Calculated properties

transition-state theory on ωB97M-V//r²SCAN+rVV10 predicts that the reaction C4H10O3P* + H* → BuPO3H2 at a full inhibitor layer of butylphosphonic acid (bound by BuPO3H2 + OH* → PC4H10O3* + H2O; 3.3 per nm²) on amorphous HfO2 with 6.7 OH per nm² (1.19 nm² cell) (remark: r2SCAN+rVV10 missed its lab check on layers' densities and losses; an unconfirmed saddle; one patch of a glass that a learned potential made; other bonds change too; the loss may only thin the layer; with estimated vibrations) has a log10 of the site-normalized net reaction rate in s⁻¹ at 150 °C, with competing channels neglected of -27.8, a log10 of the site-normalized net reaction rate in s⁻¹ at 250 °C, with competing channels neglected of -18.4, a log10 of the site-normalized net reaction rate in s⁻¹ at 350 °C, with competing channels neglected of -12.1 and a log10 of the site-normalized net reaction rate in s⁻¹ at 450 °C, with competing channels neglected of -7.5.

transition-state theory on r²SCAN+rVV10 gives the reaction Mo(C6H6)2 → C12H11Mo* + H* (by C-H scission) at a full inhibitor layer of acetic acid (bound by AcOH → C2H3O2* + ½ H2; 7.4 per nm²), less one molecule per cell, on bare W(110) (1.48 nm² cell, gas at 10 Pa) (remark: not checked against measurements; a higher saddle may lie on the way; a lower path may exist; a product has no bond to the surface, and might desorb; a spectator ligand has slipped on or left its metal; a structure isn't fully relaxed; with estimated vibrations) a log10 of the site-normalized net reaction rate in s⁻¹ at 150 °C, with competing channels neglected of -44.9, a log10 of the site-normalized net reaction rate in s⁻¹ at 250 °C, with competing channels neglected of -36.5 and a log10 of the site-normalized net reaction rate in s⁻¹ at 350 °C, with competing channels neglected of -30.7.

transition-state theory on r²SCAN+rVV10 predicts that the reaction Ru(tmm)(CO)3 → Ru(tmm)(CO)2* + CO (Ru(tmm)(CO)3 = tricarbonyl(trimethylenemethane)ruthenium) at a full inhibitor layer of butyltrihydroxysilane (bound by Si(nBu)(OH)3 + NH2* → SiC4H11O3* + NH3; 3.4 per nm²) on amorphous Si3N4 surface with 4.3 NH2 nm⁻² and 4.3 NH nm⁻² (1.16 nm² cell, gas at 10 Pa) (remark: not checked against measurements; from a constrained structure, not a true saddle; its edge-sharing tetrahedra may be unusually reactive; one patch of a glass that a learned potential made; the final products' energy is unknown; the slab has a lower form; with estimated vibrations) has a log10 of the site-normalized net reaction rate in s⁻¹ at 150 °C, with competing channels neglected of -47.2, a log10 of the site-normalized net reaction rate in s⁻¹ at 250 °C, with competing channels neglected of -38.2 and a log10 of the site-normalized net reaction rate in s⁻¹ at 350 °C, with competing channels neglected of -32.1.

transition-state theory on r²SCAN+rVV10 gives the reaction Ru(tmm)(CO)3 → Ru(tmm)(CO)2* + CO (Ru(tmm)(CO)3 = tricarbonyl(trimethylenemethane)ruthenium) at a full inhibitor layer of 3-hexyne (bound by hexyne + H* → C6H11*; 2.7 per nm²), less one molecule per cell, on amorphous MoO3 with an OH density of 4.1 nm⁻², as a model of native Mo oxide (1.46 nm² cell, gas at 10 Pa) (remark: not checked against measurements; an unconfirmed saddle; one patch of a glass that a learned potential made; with estimated vibrations) a log10 of the site-normalized net reaction rate in s⁻¹ at 150 °C, with competing channels neglected of -14.9, a log10 of the site-normalized net reaction rate in s⁻¹ at 250 °C, with competing channels neglected of -12.1 and a log10 of the site-normalized net reaction rate in s⁻¹ at 350 °C, with competing channels neglected of -10.2.

transition-state theory on r²SCAN+rVV10 gives the reaction MoCl5 → MoCl4* + Cl* at a full inhibitor layer of ethanethiol (bound by EtSH → C2H5S* + ½ H2; 5.9 per nm²), less one molecule per cell, on bare Mo(110) surface (1.54 nm² cell, gas at 10 Pa) (remark: not checked against measurements; an unconfirmed saddle; the inhibitors move aside, over an unknown barrier; the product can fall back, so it assumes a further step that takes 1 s; with estimated vibrations) a log10 of the site-normalized net reaction rate in s⁻¹ at 250 °C, with competing channels neglected of 1.4, a log10 of the site-normalized net reaction rate in s⁻¹ at 400 °C, with competing channels neglected of 1.1 and a log10 of the site-normalized net reaction rate in s⁻¹ at 550 °C, with competing channels neglected of 0.9.

transition-state theory on rev-vdW-DF2//r²SCAN+rVV10 predicts that the reaction O-H* + Ru(EtCp)2 → O-Ru(EtCp)* + EtCpH (Ru(EtCp)2 = bis(ethylcyclopentadienyl)ruthenium) at a full inhibitor layer of butanal (bound by butanal + H* → C4H9O*; 3.0 per nm²), less one molecule per cell, on hydroxylated m-ZrO2(-111) with 4.5 × 10¹⁴ bridging OH/cm² (1.33 nm² cell, gas at 10 Pa) (remark: not checked against measurements; an unconfirmed saddle; the separated products may be too high; with estimated vibrations) has a log10 of the site-normalized net reaction rate in s⁻¹ at 150 °C, with competing channels neglected of -19.2, a log10 of the site-normalized net reaction rate in s⁻¹ at 250 °C, with competing channels neglected of -15.8 and a log10 of the site-normalized net reaction rate in s⁻¹ at 350 °C, with competing channels neglected of -13.5.

transition-state theory on rev-vdW-DF2//r²SCAN+rVV10 gives the reaction Si-H* + BuSH → Si-SBu* + H2 (BuSH = butanethiol) on hydrogen-terminated 4H-SiC(0001) surface with one H bonded to each topmost Si (0.98 nm² cell, gas at 10 Pa) (remark: this method missed its lab check on sticking probabilities; on the hexagonally stacked one of this polytype's two terraces) a log10 of the site-normalized net reaction rate in s⁻¹ at 150 °C, with competing channels neglected of -21.3, a log10 of the site-normalized net reaction rate in s⁻¹ at 250 °C, with competing channels neglected of -17.4, a log10 of the site-normalized net reaction rate in s⁻¹ at 350 °C, with competing channels neglected of -14.7 and a log10 of the site-normalized net reaction rate in s⁻¹ at 450 °C, with competing channels neglected of -12.7.

transition-state theory on ωB97M-V//r²SCAN+rVV10 gives the reaction O-[C3H9Si]* + Ru(dmpd)2 → O-Ru(dmpd)* + [C3H9Si]dmpd (Ru(dmpd)2 = bis(2,4-dimethylpentadienyl)ruthenium) at a full inhibitor layer of (dimethylamino)trimethylsilane (bound by SiMe3(NMe2) + H* → SiC3H9* + C2H7N; 2.8 per nm²) on a-SiO2 slab with 4.1 surface OH per nm² (1.45 nm² cell, gas at 10 Pa) (remark: not checked against measurements; from a constrained structure, not a true saddle; one patch of a glass that a learned potential made; the final products' energy is unknown; the slab has a lower form; with estimated vibrations) a log10 of the site-normalized net reaction rate in s⁻¹ at 150 °C, with competing channels neglected of -48.6, a log10 of the site-normalized net reaction rate in s⁻¹ at 250 °C, with competing channels neglected of -39.6 and a log10 of the site-normalized net reaction rate in s⁻¹ at 350 °C, with competing channels neglected of -33.5.